First-principles data

Within HSE06-D3(BJ)//r2SCAN+rVV10, the reaction Mg-O-H* + Zr(NMe2)4 → Mg-O-Zr(NMe2)3* + HNMe2 (next cycle's ligand exchange; following O-H* + MgCp2 → O-Mg(C5H5)* + CpH and then O-Mg(C5H5)* + H2O → O-Mg(OH)* + CpH; the grafted Mg is bonded to two O and one OH of the surface) on (101)-oriented alpha-cristobalite SiO2 with a silanol number of 4.9 OH/nm2 (all single silanols) (A_cell = 1.63 nm²) (remark: r2SCAN+rVV10 missed its lab check on barriers; a barrierless path may exist; a lower path may exist; the starting surface has a lower form) is found to have an energy barrier relative to the adsorbed reactants of 0.36 eV, an E(TS) − E(separated reactants) of -1.64 eV, an activation barrier for the reverse reaction, starting from the adsorbed products of 1.18 eV and an overall activation energy (maximum energy increase from any state to any later state, including desorption) of 1.22 eV.

The etch step (*Si)2(*SiF)SiF + Cl2(g) → (*Si)2SiClF + *SiClF (Cl2 breaking the Si-Si dimer bond) on Si(100)-(2×1), with one F on each dimer atom (1.18 nm² cell) was studied in HSE06-D3(BJ)//r2SCAN+rVV10 (remark: r2SCAN+rVV10 missed its lab check on barriers; a lower path may exist; for an etchant aimed at that atom, though a free one may go elsewhere), where its activation barrier relative to the adsorbed reactants equals 0.54 eV, its ΔE‡ measured from the separated reactants equals 0.33 eV and its ΔE‡_overall (maximum of E_j − E_i with state j after state i) equals 0.54 eV.